Computed values

MoPt4 [I4/m] by HSE03 => average volume per atom 15.0 A^3/atom
SrMgS₂O₈ [P-3m1, trigonal], on the lattice of CaMgS2O8 by HSE06+BSE => exciton binding energy (lowest direct state) 1.098 eV, refractive index at 589 nm including excitonic effects 1.660
BaSe2 [C2/c] by mBJ => calculated bandgap 1.34 eV
Na₂SiSO₆ [R3, rhombohedral] by r2SCAN+D3(BJ) => static ε_r 7.4
matlockite-type barium hydride chloride by HSE06+BSE => refractive index at 589 nm including excitonic effects 1.993
YScCuAg [F-43m, cubic], on the lattice of YScAuAg by vdW-DF3-opt1 => DOS near E_F (about ±0.2 eV) 0.692 states/eV per atom, ⟨v_F⟩ 4.417 10⁵ m/s
Hg₂MnZnS₂Se₂ [P1, triclinic], +3% biaxial strain in the (001) plane by DFT (LDA) => maximum site-projected spin moment 4.603 μB
Hf4PdHg [P4/mmm] by SevenNet-l3i5 (machine-learned potential) => single-crystal elastic constant C44 37.72 GPa, isotropic Poisson ratio (VRH) 0.420, polycrystalline P-wave velocity 3.320 km s⁻¹, transverse sound velocity v_t of the polycrystalline aggregate 1.233 km s⁻¹, Debye characteristic temperature from elastic data 151.8 K